Calculated properties

## magnesium mercury zinc telluride (MgHgZn2Te4) [I-42m], (001) slab
r2SCAN+rVV10 results
surface energy σ: 0.48 J/m2

## orthorhombic cerium(III) vanadium(III) oxide(010) surface
r2SCAN results
surface energy σ: 1.45 J/m2

## yttrium nitride (Y3N2) [R-3m], (01-18) slab
r2SCAN results
surface energy σ: 1.09 J/m2

## titanium nickel germanide (Ti4Ni4Ge7) [I4/mmm], (110) slab, spin-restricted
PBEsol results
surface energy σ: 1.68 J/m2

## intermetallic CaCu2Zn9(100) surface [I4_1/amd]
r2SCAN results
surface energy σ: 1.24 J/m2

## manganese iron boride (MnFe2B4) [Immm], (114) slab
r2SCAN+rVV10 results
surface energy σ: 2.55 J/m2

## magnesium molybdenum nitride (Mg3MoN4) [I-42m], (112) slab
r2SCAN results
surface energy σ: 1.77 J/m2

## magnesium vanadium oxide (Mg6VO8) [Fm-3m], (210) slab
r2SCAN results
surface energy σ: 1.65 J/m2

## BiMgO3 [R3], (0001) surface
r2SCAN results
surface energy σ: 0.58 J/m2

## intermetallic IrAg8(411) surface [I4/mmm]
r2SCAN results
surface energy σ: 1.12 J/m2

## intermetallic Sc2RuAu(110) surface [Fm-3m]
r2SCAN results
surface energy σ: 1.44 J/m2

## 0D cesium antimony iodide(21-30) surface
r2SCAN results
remark: perhaps lowered by a distortion
surface energy σ: 0.08 J/m2

## 6H-BaFeO3 [P63/mmc], (10-10) surface
r2SCAN results
surface energy σ: 1.08 J/m2

## Zn2SiTe4(101) surface [I-4]
r2SCAN+rVV10 results
remark: may be polar
surface energy σ: 0.58 J/m2

## Ba2Zn(PO4)2 [C2/m], (310) surface
r2SCAN results
surface energy σ: 0.48 J/m2

## LaRh2B2C(110) surface [I4/mmm]
r2SCAN results
surface energy σ: 1.57 J/m2

## spinel Lu2MnSe4(311) surface
r2SCAN results
surface energy σ: 0.71 J/m2

## intermetallic Zr4TaAl3(301) surface [I4/mcm]
r2SCAN results
surface energy σ: 2.01 J/m2

## CaFe2O4-type BaLa2O4(001) surface
r2SCAN results
surface energy σ: 0.66 J/m2

## iron aluminum germanide (Fe3Al2Ge) [P-3m1], (11-20) slab
r2SCAN results
surface energy σ: 1.48 J/m2

## zirconium tantalum boride (ZrTa2B6) [P6/mmm], (0001) slab
r2SCAN results
surface energy σ: 3.04 J/m2

## Sr3B2S6 [C2/c], (112) surface
r2SCAN results
surface energy σ: 0.41 J/m2

## intermetallic NaPtPb2(010) surface [Cmcm]
r2SCAN results
surface energy σ: 0.36 J/m2

## intermetallic Zr2Al3(131) surface [Fdd2]
r2SCAN results
surface energy σ: 1.94 J/m2